Computed values

CuBe2GaTe4 in I-42m, (102)-oriented surface by r2SCAN+rVV10 → surface energy 0.54 J/m²
NpPd7 in Fm-3m, (311)-oriented surface by DFT-PBEsol → surface energy 1.79 J/m²
Ca3Al2As4 in C2/c, (001) surface by r2SCAN+rVV10 → surface energy 0.83 J/m²
Bi3ScS6 in R-3, (10-11)-oriented surface by DFT (r2SCAN) → surface energy 0.35 J/m²
CaFe2O4-type NaRu2O4, (111)-oriented surface by DFT (r2SCAN) → surface energy 1.40 J/m²
ZnSnF4 in P-1, (001) surface by DFT (r2SCAN) → surface energy 0.17 J/m²
Sc2Zr2O7 in Fd-3m, (110)-oriented surface by DFT (r2SCAN) (remark: perhaps lowered by a distortion) → surface energy 0.77 J/m²
Th4SiBi3 in P2/c, (010)-oriented surface by r2SCAN+rVV10 → surface energy 1.11 J/m²
Ti3SnN2 in P63/mmc, (20-21)-oriented surface by DFT (r2SCAN) → surface energy 1.41 J/m²
Co2ZnGe in Fm-3m, (110) surface by DFT (r2SCAN) → surface energy 1.49 J/m²
Sr6Nb2O11 in P1, (10-2) surface by DFT (r2SCAN) → surface energy 1.02 J/m²
Li2CuSn2 in I41/amd, (101)-oriented surface by r2SCAN+rVV10 → surface energy 0.91 J/m²
Ho3Co2Al5 in P4/mbm, (100)-oriented surface by DFT (r2SCAN) → surface energy 1.51 J/m²
wurtzite CdTe, (11-20)-oriented surface by r2SCAN+rVV10 → surface energy 0.34 J/m²
SnO2 in Fdd2, (001)-oriented surface by DFT (r2SCAN) → surface energy 0.50 J/m²
Ga2Ti7O6 in C2/m, (30-1) surface by DFT (r2SCAN) → surface energy 1.31 J/m²